DFT results

interstitial O atom in the vicinity of the a-Al₂O₃/a-InGaZn₄O₇ interface, d = 0.3 Å from interface 2 into a-Al₂O₃, bonding: 3 Al (q = 0), 3 Al (q = -2) by TASK (remark: one site in one model; shallow levels aren't counted; the defect moves or rebonds away from this site) → stable charge with the Fermi level at the VBM of amorphous InGaZn4O7 0.00 e, stable charge with the Fermi level at the CBM of amorphous InGaZn4O7 -2 e
interstitial O atom in the vicinity of the a-HfO₂/a-InGaZn₄O₇ interface, depth 0.1 Å in amorphous InGaZn₄O₇ measured from interface 2, 2 O bonds in the +2 charge state, 1 Ga + 1 Hf + 1 Zn bonds in the -2 charge state by HSE06 hybrid DFT (remark: one site in one model; shallow levels aren't counted) → stable charge with the Fermi level at the VBM of amorphous InGaZn4O7 2 e, stable charge with the Fermi level at the CBM of amorphous InGaZn4O7 -2 e